Simulation summary

Formula & Space group & Case & Method & Remark & Result \\
\hline
zircon-type hafnium silicate & - & point defect $\mathrm{Al_{i}}$, growth conditions chosen to minimise the dopant's formation energy, Al chemical potential -1.29 eV referenced to the element & r2SCAN with HSE06 band edges & a lower state may be missing; an unsure finite-size correction; not checked against measurements & formation energy at the VBM for charge state +3 -8.29 eV; formation energy for E$_F$ in the middle of the band gap 2.58 eV \\
2H-aluminum nitride & - & point defect $\mathrm{Ru_{i}}$, chemical potentials referenced to the elemental phases & HSE06 & a lower state may be missing; not converged with the cell's size; a hybrid suits this metal reservoir poorly; not checked against measurements & formation energy at the VBM for charge state -2 17.96 eV \\
2H-molybdenum ditelluride & P6$_3$/mmc & point defect $\mathrm{Sb_{Te}}$, under the most favourable growth conditions for the dopant, Δμ_Sb = -0.03 eV and Δμ_Te = -0.35 eV relative to the elemental phases & r2SCAN+rVV10 with HSE06 band edges & not checked against measurements & formation energy at the VBM for charge state -1 1.28 eV; formation energy for E$_F$ in the middle of the band gap 0.69 eV \\
ferroelectric lithium niobate & R3c & point defect $\mathrm{Mo_{i}}$, growth conditions chosen to minimise the dopant's formation energy, Mo chemical potential 0 eV referenced to the element & r2SCAN with HSE06 band edges & a lower state may be missing; the guest may have taken a host atom's site; not checked against measurements & formation energy at the VBM for charge state +3 -9.25 eV \\
macedonite (lead titanate) & - & point defect $\mathrm{Co_{Ti}}$, under the most favourable growth conditions for the dopant, Δμ_Co = -1.77 eV and Δμ_Ti = -8.05 eV relative to the elemental phases & r2SCAN with HSE06 band edges & the defect may not keep this charge in a larger cell; not checked against measurements & formation energy at the VBM for charge state +2 1.86 eV \\
β-Si3N4 & P63/m & interstitial Li, in the growth that favours it most, with chemical potentials relative to the elements of -1.2 eV for Li & r2SCAN with HSE06 band edges & a lower state may be missing; not checked against measurements & formation energy at the VBM for charge state +1 -1.80 eV; formation energy for E$_F$ in the middle of the band gap 1.09 eV \\
zircon-type ZrSiO$_4$ & - & point defect $\mathrm{P_{Zr}}$, under the most favourable growth conditions for the dopant, Δμ_P = 0 eV and Δμ_Zr = -4.62 eV relative to the elemental phases & r2SCAN with HSE06 band edges & not checked against measurements & formation energy at the VBM for charge state +1 3.44 eV; formation energy at the VBM for charge state 0 6.22 eV; formation energy at the VBM for charge state -1 8.84 eV; formation energy at the VBM for charge state -2 14.87 eV; formation energy for E$_F$ in the middle of the band gap 5.62 eV \\
wurtzite gallium nitride & P6$_3$mc & point defect $\mathrm{Ti_{i}}$, growth conditions chosen to minimise the dopant's formation energy, Ti chemical potential -2.6 eV referenced to the element & r2SCAN with HSE06 band edges & a lower state may be missing; an unsure finite-size correction; not checked against measurements & formation energy at the VBM for charge state +4 0.31 eV; formation energy at the VBM for charge state +3 1.15 eV; formation energy for E$_F$ in the middle of the band gap 5.97 eV \\
zinc-blende CdS & F-43m & Fe on Cd's site, in the growth that favours it most, with chemical potentials relative to the elements of 0 eV for Fe and -0.5 eV for Cd & r2SCAN with HSE06 band edges & not checked against measurements & formation energy at the VBM for charge state +1 -0.87 eV; formation energy at the VBM for charge state 0 0.32 eV; formation energy at the VBM for charge state -1 3.08 eV; formation energy for E$_F$ in the middle of the band gap 0.18 eV \\
tetragonal zirconia & - & point defect $\mathrm{W_{Zr}}$, under the most favourable growth conditions for the dopant, Δμ_W = 0 eV and Δμ_Zr = -4.86 eV relative to the elemental phases & r2SCAN with HSE06 band edges & not checked against measurements & formation energy at the VBM for charge state -4 21.02 eV; formation energy for E$_F$ in the middle of the band gap -0.45 eV \\
h-boron nitride & - & point defect $\mathrm{Al_{i}}$, growth conditions chosen to minimise the dopant's formation energy, Al chemical potential -0.54 eV referenced to the element & r2SCAN+rVV10 with HSE06 band edges & a lower state may be missing; not checked against measurements & formation energy at the VBM for charge state +1 2.87 eV; formation energy at the VBM for charge state 0 6.87 eV; formation energy at the VBM for charge state -1 11.44 eV; formation energy for E$_F$ in the middle of the band gap 5.63 eV \\
bixbyite In2O3 & Ia-3 & interstitial Mo, in the growth that favours it most, with chemical potentials relative to the elements of -0.19 eV for Mo & r2SCAN with HSE06 band edges & a lower state may be missing; an unsure finite-size correction; not checked against measurements & formation energy at the VBM for charge state +5 -6.73 eV; formation energy at the VBM for charge state +4 -5.66 eV; formation energy at the VBM for charge state +3 -4.23 eV \\
indium gallium zinc oxide (ZnInGaO$_4$) & R3m & point defect $\mathrm{Ba_{In}}$, under the most favourable growth conditions for the dopant, Δμ_Ba = -5.24 eV and Δμ_In = -2.98 eV relative to the elemental phases & r2SCAN with HSE06 band edges & not checked against measurements & formation energy at the VBM for charge state +1 4.62 eV; formation energy at the VBM for charge state 0 3.86 eV; formation energy at the VBM for charge state -1 4.60 eV; formation energy for E$_F$ in the middle of the band gap 3.09 eV \\
tetragonal BaTiO3 & P4mm & Al on Ba's site, in the growth that favours it most, with chemical potentials relative to the elements of -1.6 eV for Al and -2.29 eV for Ba & r2SCAN with HSE06 band edges + a hydrogenic model with r2SCAN's band mass & the perfect host is probably unstable at 0 K; not checked against measurements & formation energy at the VBM for charge state 0 2.47 eV \\
2H-tungsten diselenide & - & point defect $\mathrm{Pd_{i}}$, growth conditions chosen to minimise the dopant's formation energy, Pd chemical potential -0.07 eV referenced to the element & r2SCAN+rVV10 with HSE06 band edges & a lower state may be missing; the defect may not keep this charge in a larger cell; not checked against measurements & formation energy at the VBM for charge state +2 2.04 eV; formation energy at the VBM for charge state +1 1.80 eV \\
monoclinic HfO2 & P21/c & B on O's site, on the 4e site with 3 Hf + 1 O neighbours at a mean 2.19 Å, in the growth that favours it most, with chemical potentials relative to the elements of -1.57 eV for B and -5.67 eV for O & r2SCAN with HSE06 band edges & not checked against measurements & formation energy at the VBM for charge state -2 14.20 eV; formation energy at the VBM for charge state -3 18.92 eV \\